We ran DFT-PBEsol on tetragonal nickel germanide Ni9Ge (No. 123) and found that its volume per atom is 10.7 Å3/atom.
When the (001) facet of tetragonal iron palladium aluminum boride FePd6AlB (No. 75) is calculated with DFT-r2SCAN, the surface energy γ is 1.66 J m⁻².
When the (11-21) facet of hexagonal vanadium nickel silicide VNiSi (No. 189) is calculated with DFT-r2SCAN, the surface energy γ is 2.34 J m⁻².
We ran PET-OMat, harmonic, on a structure that the potential relaxed and DFT didn't on BiSi2O4 (C2) and found that its minimum optical mode frequency at Γ from a machine-learning force field (MLFF, imaginary modes negative) is -3 cm^-1, its highest Γ-point phonon frequency without LO-TO splitting (machine-learning potential) is 1200 cm^-1, its lowest cell-doubling zone-boundary phonon frequency (MLIP, imaginary modes shown as negative) is -2 cm^-1 and its phonon ω_max (MLIP) is 1200 cm^-1.
When rhombohedral lanthanum yttrium hydride LaYH4 (No. 166) is calculated with the RPA on a reaction (on r2SCAN's orbitals), the reaction energy for H2 release in the random phase approximation is 1.84 eV per molecule.
When the (11-1) surface of Li4Hg2O3 (C2/m) is calculated with DFT-r2SCAN, the surface energy γ is 0.40 J m⁻².
When monoclinic indium ruthenium niobium oxide In2RuNbO8 (No. 13) is calculated with DFT-r2SCAN, the formation energy per atom is -1.93 eV/atom.
We ran DFT-r2SCAN on Nb3Te (Pm-3n) and found that its K0 is 176 GPa.